* amorphous Hf$_{0.67}$Si$_{0.28}$Al$_{0.05}$O$_{0.79}$N$_{0.79}$: r²SCAN+rVV10 (remark: a learned potential made the glass; this method failed its lab check; its conductivities tend to be low) Allen-Feldman thermal conductivity at 600 K 0.853 W/m·K
* amorphous ZrO$_{2}$–La$_{2}$O$_{3}$–HfO$_{2}$ (58.8 mol% ZrO$_{2}$, 17.6 mol% La$_{2}$O$_{3}$, 23.5 mol% HfO$_{2}$): r²SCAN+rVV10 (remark: a learned potential made the glass; this method failed its lab check; its conductivities tend to be low) Allen-Feldman thermal conductivity at 600 K 0.973 W/m·K